{"compound": "the reaction Ta(CH3O)3(NH3)* → Ta(CH3O)2(NH3)* + CH3O* on N-terminated ε-TaN(10-11)", "method": "r2SCAN+rVV10//rev-vdW-DF2", "remark": "the same calculation in rev-vdW-DF2 missed its lab check", "intrinsic activation energy of the surface step, from the adsorbed reactant [eV]": 0.54}
{"compound": "amorphous Al2O3 with 7.2 OH per nm²", "system": "reaction [C6H5N]H* + MoCp2H2 → [C6H5N]MoH(C5H5)2* + H2 (MoCp2H2 = bis(cyclopentadienyl)dihydridomolybdenum) at a full inhibitor layer of aniline (bound by aniline + OH* → C6H6N* + H2O; 4.5 per nm²), 1.11 nm² cell, gas at 10 Pa", "method": "transition-state theory on rev-vdW-DF2//r2SCAN+rVV10", "remark": "not checked against measurements; from a constrained structure, not a true saddle; one patch of a glass that a learned potential made; the slab has a lower form; with estimated vibrations", "kB T² d ln k/dT for the reaction from the adsorbed state at 250 °C [eV]": 6.30, "log10 k_fwd (k_fwd in s⁻¹, adsorbed reactant) at 250 °C": -48.4, "base-10 logarithm of the reactive sticking coefficient, 250 °C": -62.4}
{"compound": "porous OSG (SiCOH) network of composition Si₂₇C₁₈O₄₅H₅₄ with three Si atoms for every two methyl groups", "system": "reaction Si-O + H2O → Si-OH + H-O of one molecule with one Si-O bond, transition state of attack on Si bonded to 3 O and 1 C at one representative 1.63 Å bond, displacing O bonded to 2 Si at 133° to that bond", "method": "r2SCAN+rVV10", "remark": "the glass is a bond-switching model", "imaginary frequency ν‡ with the rest of the glass network frozen [1/cm]": 577, "Si···O separation of the attacked centre and the leaving atom [Å]": 1.88, "Si···O separation of the attacked centre and the guest molecule's O [Å]": 1.89, "internuclear distance r from the transferred H to the O of the attacking molecule [Å]": 1.27, "r(leaving O···transferred H) [Å]": 1.14}
{"compound": "In₄AsP₃", "space_group": "P4̄3m, no. 215", "system": "Mgᵢ defect, ordered alloy, chemical potentials referenced to the elemental phases", "method": "HSE06", "remark": "a lower state may be missing; not checked against measurements", "formation energy for EF in the middle of the band gap [eV]": 0.03, "ground-state defect charge for EF − EV = Eg/2 [e]": 2, "defect formation energy of the +2 charge state for EF at the valence band edge [eV]": -1.11}